DFT results

1. beta-Ga2O3 in C2/m, Cl(O) center, O position with three nearest neighbors, two of them Ga on octahedral sites, defect charge +1: HSE06 (partly with r2SCAN force constants) + T-matrix (remark: not checked against measurements; the defect's scattering is probably a little low; a charged defect's resonance can depend on the cell's size) lowest resonant phonon-scattering frequency, sharp or broad, from the scattering phase shifts 3.1 THz
2. reaction 106/5 CuAl(s) + Cu(acac)2(g) → 37/15 Cu9Al4(s) + 4/3 Al2O3(s) + 13/6 Al4C3(s) + 7/2 CH4(g), acac: acetylacetonate: rev-vdW-DF2 (remark: this method missed its lab check, putting depositions too far uphill) electronic energy change of the reaction, ΔE -17.23 eV, thermodynamic driving force as ΔG of reaction at 200 °C, each gas at 1 bar -18.26 eV, thermodynamic driving force as ΔG of reaction at 300 °C, each gas at 1 bar -18.37 eV, thermodynamic driving force as ΔG of reaction at 400 °C, each gas at 1 bar -18.51 eV
3. indium zinc oxide (amorphous, 1 In per 3 Zn), H atom (neighbours Zn at 1.62 Å (which has 3 O), Zn at 1.93 Å (4 O), In at 2.22 Å (5 O); nearest O at 2.37 and 2.77 Å) at interstitial H (charge -1; as H on metal; nearest metals Zn at 1.6 Å, Zn at 1.9 Å, In at 2.2 Å, Zn at 3.0 Å and Zn at 3.1 Å): HSE06 on r2SCAN geometries (remark: such values missed their lab check, which had only other elements; a learned potential made the glass; usually not the lowest form at this charge) electric quadrupole coupling constant C_Q of the ²H nucleus 0.060 MHz, electric field gradient asymmetry parameter 0.45
4. Si(100)-(2×1):F with F–Si–Si–F dimers, C atom (in C9H17HfN2; bonded to 3 H and N; one of 4 alike) of reacted HfCp(NMe2)3 (split into C9H17FHfN2 (with F from the slab, with no bond to the surface) and C2H6N (on Si)), at a coverage of 0.85/nm²: HSE06 ΔSCF on r2SCAN+rVV10 geometries (remark: not checked against measurements; other products may be lower) ΔBE(C 1s) vs. C bonded to 3 H and 1 N in HfCp(NMe2)3(g) 0.45 eV